formula  space group  method  result
Cd2ZnSe3  Imm2  r²SCAN+rVV10  rms vibrational amplitude of cadmium along a single axis at T = 298 K 0.139 Å; rms vibrational amplitude of zinc along a single axis at T = 298 K 0.127 Å; rms vibrational amplitude of selenium along a single axis at T = 298 K 0.117 Å
YAl  Cmcm  r²SCAN  rms vibrational amplitude of yttrium along a single axis at T = 298 K 0.092 Å; rms vibrational amplitude of aluminum along a single axis at T = 298 K 0.093 Å
Sr3ZnCoO6  C2/c  r²SCAN+U  rms vibrational amplitude of strontium along a single axis at T = 298 K 0.074 Å; rms vibrational amplitude of zinc along a single axis at T = 298 K 0.084 Å; rms vibrational amplitude of cobalt along a single axis at T = 298 K 0.059 Å; rms vibrational amplitude of oxygen along a single axis at T = 298 K 0.083 Å
Cu3CrS4  P-43m  r²SCAN  rms vibrational amplitude of copper along a single axis at T = 298 K 0.119 Å; rms vibrational amplitude of chromium along a single axis at T = 298 K 0.085 Å; rms vibrational amplitude of sulfur along a single axis at T = 298 K 0.100 Å
perovskite NdRhO3  Pnma  r²SCAN  rms vibrational amplitude of neodymium along a single axis at T = 298 K 0.068 Å; rms vibrational amplitude of rhodium along a single axis at T = 298 K 0.055 Å; rms vibrational amplitude of oxygen along a single axis at T = 298 K 0.078 Å
Ca2Sn3O8  C2/m  r²SCAN  rms vibrational amplitude of calcium along a single axis at T = 298 K 0.079 Å; rms vibrational amplitude of tin along a single axis at T = 298 K 0.065 Å; rms vibrational amplitude of oxygen along a single axis at T = 298 K 0.080 Å
RuTa2O7F  Cmmm  r²SCAN  rms vibrational amplitude of ruthenium along a single axis at T = 298 K 0.054 Å; rms vibrational amplitude of tantalum along a single axis at T = 298 K 0.052 Å; rms vibrational amplitude of oxygen along a single axis at T = 298 K 0.082 Å; rms vibrational amplitude of fluorine along a single axis at T = 298 K 0.094 Å
BeSnAsP  Cc  r²SCAN  rms vibrational amplitude of beryllium along a single axis at T = 298 K 0.095 Å; rms vibrational amplitude of tin along a single axis at T = 298 K 0.084 Å; rms vibrational amplitude of arsenic along a single axis at T = 298 K 0.082 Å; rms vibrational amplitude of phosphorus along a single axis at T = 298 K 0.082 Å
HgZn3S4  Pmn21  r²SCAN  rms vibrational amplitude of mercury along a single axis at T = 298 K 0.136 Å; rms vibrational amplitude of zinc along a single axis at T = 298 K 0.109 Å; rms vibrational amplitude of sulfur along a single axis at T = 298 K 0.098 Å
AgInSnS4  Imma  r²SCAN  rms vibrational amplitude of silver along a single axis at T = 298 K 0.136 Å; rms vibrational amplitude of indium along a single axis at T = 298 K 0.108 Å; rms vibrational amplitude of tin along a single axis at T = 298 K 0.098 Å; rms vibrational amplitude of sulfur along a single axis at T = 298 K 0.098 Å
Ca2VN3  C2/c  r²SCAN  rms vibrational amplitude of calcium along a single axis at T = 298 K 0.087 Å; rms vibrational amplitude of vanadium along a single axis at T = 298 K 0.063 Å; rms vibrational amplitude of nitrogen along a single axis at T = 298 K 0.091 Å
Ag6ZnF8  R-3  r²SCAN  rms vibrational amplitude of silver along a single axis at T = 298 K 0.142 Å; rms vibrational amplitude of zinc along a single axis at T = 298 K 0.106 Å; rms vibrational amplitude of fluorine along a single axis at T = 298 K 0.146 Å
scheelite-type YAsO4  -  r²SCAN  rms vibrational amplitude of yttrium along a single axis at T = 298 K 0.063 Å; rms vibrational amplitude of arsenic along a single axis at T = 298 K 0.057 Å; rms vibrational amplitude of oxygen along a single axis at T = 298 K 0.077 Å
orthorhombic MgAlB14  -  r²SCAN  rms vibrational amplitude of magnesium along a single axis at T = 298 K 0.120 Å; rms vibrational amplitude of aluminum along a single axis at T = 298 K 0.069 Å; rms vibrational amplitude of boron along a single axis at T = 298 K 0.058 Å
CsHg5Cl11  C2/m  r²SCAN+rVV10  rms vibrational amplitude of cesium along a single axis at T = 298 K 0.182 Å; rms vibrational amplitude of mercury along a single axis at T = 298 K 0.176 Å; rms vibrational amplitude of chlorine along a single axis at T = 298 K 0.174 Å
K4Re2OCl10  I4/mmm  r²SCAN+rVV10  rms vibrational amplitude of potassium along a single axis at T = 298 K 0.181 Å; rms vibrational amplitude of rhenium along a single axis at T = 298 K 0.111 Å; rms vibrational amplitude of oxygen along a single axis at T = 298 K 0.122 Å; rms vibrational amplitude of chlorine along a single axis at T = 298 K 0.152 Å
Mn2SnS6  C2/m  r²SCAN+rVV10  rms vibrational amplitude of manganese along a single axis at T = 298 K 0.089 Å; rms vibrational amplitude of tin along a single axis at T = 298 K 0.101 Å; rms vibrational amplitude of sulfur along a single axis at T = 298 K 0.096 Å
BaLaAgO3  P2_1/m  r²SCAN  rms vibrational amplitude of silver along a single axis at T = 298 K 0.138 Å; rms vibrational amplitude of barium along a single axis at T = 298 K 0.124 Å; rms vibrational amplitude of lanthanum along a single axis at T = 298 K 0.095 Å; rms vibrational amplitude of oxygen along a single axis at T = 298 K 0.115 Å
Eu2FeH6  Fm-3m  r²SCAN  rms vibrational amplitude of europium along a single axis at T = 298 K 0.088 Å; rms vibrational amplitude of iron along a single axis at T = 298 K 0.077 Å; rms vibrational amplitude of hydrogen along a single axis at T = 298 K 0.149 Å
beta-MoB2  R-3m  r²SCAN  rms vibrational amplitude of molybdenum along a single axis at T = 298 K 0.044 Å; rms vibrational amplitude of boron along a single axis at T = 298 K 0.059 Å
Mg3SiO4F2 norbergite  -  r²SCAN  rms vibrational amplitude of magnesium along a single axis at T = 298 K 0.072 Å; rms vibrational amplitude of silicon along a single axis at T = 298 K 0.060 Å; rms vibrational amplitude of oxygen along a single axis at T = 298 K 0.072 Å; rms vibrational amplitude of fluorine along a single axis at T = 298 K 0.086 Å
GaRhO3  R-3  r²SCAN  rms vibrational amplitude of gallium along a single axis at T = 298 K 0.061 Å; rms vibrational amplitude of rhodium along a single axis at T = 298 K 0.049 Å; rms vibrational amplitude of oxygen along a single axis at T = 298 K 0.066 Å
Lu3Ni6Si2  Im-3m  r²SCAN  rms vibrational amplitude of lutetium along a single axis at T = 298 K 0.069 Å; rms vibrational amplitude of nickel along a single axis at T = 298 K 0.074 Å; rms vibrational amplitude of silicon along a single axis at T = 298 K 0.072 Å
Pt5TlSi  P4/mmm  r²SCAN  rms vibrational amplitude of platinum along a single axis at T = 298 K 0.081 Å; rms vibrational amplitude of thallium along a single axis at T = 298 K 0.086 Å; rms vibrational amplitude of silicon along a single axis at T = 298 K 0.075 Å
Pr2NiO4  P4_2/ncm  r²SCAN+U  rms vibrational amplitude of praseodymium along a single axis at T = 298 K 0.072 Å; rms vibrational amplitude of nickel along a single axis at T = 298 K 0.070 Å; rms vibrational amplitude of oxygen along a single axis at T = 298 K 0.091 Å
CsCl-type HfCo  -  r²SCAN  rms vibrational amplitude of hafnium along a single axis at T = 298 K 0.062 Å; rms vibrational amplitude of cobalt along a single axis at T = 298 K 0.071 Å
CsAsF6  R-3  r²SCAN  rms vibrational amplitude of cesium along a single axis at T = 298 K 0.183 Å; rms vibrational amplitude of arsenic along a single axis at T = 298 K 0.165 Å; rms vibrational amplitude of fluorine along a single axis at T = 298 K 0.216 Å
Li2CoGeS4  Pc  r²SCAN  rms vibrational amplitude of lithium along a single axis at T = 298 K 0.144 Å; rms vibrational amplitude of cobalt along a single axis at T = 298 K 0.104 Å; rms vibrational amplitude of germanium along a single axis at T = 298 K 0.096 Å; rms vibrational amplitude of sulfur along a single axis at T = 298 K 0.109 Å
Er2O2S  P-3m1  r²SCAN  rms vibrational amplitude of erbium along a single axis at T = 298 K 0.061 Å; rms vibrational amplitude of oxygen along a single axis at T = 298 K 0.071 Å; rms vibrational amplitude of sulfur along a single axis at T = 298 K 0.071 Å
LaPtAlO6  P312  r²SCAN  rms vibrational amplitude of lanthanum along a single axis at T = 298 K 0.091 Å; rms vibrational amplitude of platinum along a single axis at T = 298 K 0.063 Å; rms vibrational amplitude of aluminum along a single axis at T = 298 K 0.076 Å; rms vibrational amplitude of oxygen along a single axis at T = 298 K 0.092 Å
Ba2MgBi2  Cmc2_1  r²SCAN+rVV10  rms vibrational amplitude of barium along a single axis at T = 298 K 0.128 Å; rms vibrational amplitude of magnesium along a single axis at T = 298 K 0.128 Å; rms vibrational amplitude of bismuth along a single axis at T = 298 K 0.117 Å
Ba5Nb3O3F20  P6_3/m  r²SCAN  rms vibrational amplitude of barium along a single axis at T = 298 K 0.105 Å; rms vibrational amplitude of niobium along a single axis at T = 298 K 0.088 Å; rms vibrational amplitude of oxygen along a single axis at T = 298 K 0.123 Å; rms vibrational amplitude of fluorine along a single axis at T = 298 K 0.131 Å